DFT results

When rhodium substituting for hafnium in hafnium trisulfide (space group No. 11) (1 out of 8) is calculated with r²SCAN+rVV10, the net spin moment of the cell is 1 μB and the largest spin moment on one atom is 0.130 μB.
When a neutral As interstitial in K3NaCu2As2 (space group Pm) (32-atom cell) is calculated with DFT-LDA (remark: doubtful: the moment doesn't fit the electron count, so bands are partly filled on this k-mesh), the net spin moment of the cell is 0.501 μB and the largest spin moment on one atom is 0.171 μB.
We ran r2SCAN meta-GGA on a neutral Ag vacancy (4-fold site) in Ag2CoAlF7 (space group Imma) (44-atom cell) and found that its net spin moment of the cell is 13 μB and its largest spin moment on one atom is 2.880 μB.
We ran AM05 on Ge substituting for O (site 2 of 3) in θ-Al2O3 (space group C2/m) (1 in 36) and found that its net spin moment of the cell is 2.001 μB and its largest spin moment on one atom is 0.666 μB.
We ran r2SCAN meta-GGA on a neutral fluorine-site vacancy in F6 Sr1 V1 Zn1 (space group No. 149) (supercell of 27 atoms) and found that its net spin moment of the cell is 8 μB and its largest spin moment on one atom is 2.161 μB.
When tellurium substituting for bromine in Br2 Cu1 Li4 N1 (space group No. 71) (1 out of 10) is calculated with WC, the net spin moment of the cell is 0.999 μB and the largest spin moment on one atom is 0.104 μB.
When a neutral scandium-on-hafnium antisite (8-fold site) in Hf2 Nb1 O8 Sc1 (space group No. 82) (supercell of 24 atoms) is calculated with DFT-LDA (remark: doubtful: the moment doesn't fit the electron count, so bands are partly filled on this k-mesh), the net spin moment of the cell is 0.802 μB and the largest spin moment on one atom is 0.085 μB.
When neutral hydrogen in an interstitial position in potassium dichloroiodate(I) (space group No. 166) (supercell of 28 atoms) is calculated with DFT-LDA, the net spin moment of the cell is 1 μB and the largest spin moment on one atom is 0.606 μB.
We ran r²SCAN+rVV10 on Hg substituting for Al (site 2 of 6) in YInAl6N8 (space group Pm) (1 in 12) and found that its net spin moment of the cell is 1 μB and its largest spin moment on one atom is 0.295 μB.
We ran r2SCAN meta-GGA on vanadium substituting for selenium in calcium selenate (space group No. 64) (1 out of 4) and found that its net spin moment of the cell is 1 μB and its largest spin moment on one atom is 0.579 μB.
When Ge substituting for Sb in Sr4PSbI2 (space group P2/m) (1 in 4) is calculated with r²SCAN+D3(BJ)-ATM, the net spin moment of the cell is 1 μB and the largest spin moment on one atom is 0.461 μB.
We ran AM05 on magnesium substituting for lithium in lithium peroxide (space group No. 12) (1 out of 24) and found that its net spin moment of the cell is 0.999 μB and its largest spin moment on one atom is 0.408 μB.
When a neutral strontium-site vacancy in Fe2 Li1 N3 Sr2 (space group No. 15) (supercell of 32 atoms) is calculated with HSE12s, the net spin moment of the cell is 0.000 μB and the largest spin moment on one atom is 2.993 μB.
When a neutral Cd vacancy (site 3 of 5) in Cd5Hg2ZnS8 (space group Cm) (48-atom cell) is calculated with HSE06 hybrid DFT (remark: doubtful), the net spin moment of the cell is 1.989 μB.
When a neutral tin-site vacancy in ordered ZnSn0.5Si0.5N2 (space group No. 82) (supercell of 40 atoms) is calculated with PBEsol+SOC, the net spin moment of the cell is 4 μB, the largest spin moment on one atom is 0.496 μB and the largest orbital moment on one atom, in size is 0.002 μB.
When sulfur substituting for oxygen in Ni1 O3 Pt1 (space group No. 148) (1 out of 24) is calculated with r²SCAN+rVV10 (remark: not the ground state), the net spin moment of the cell is 16 μB and the largest spin moment on one atom is 1.644 μB.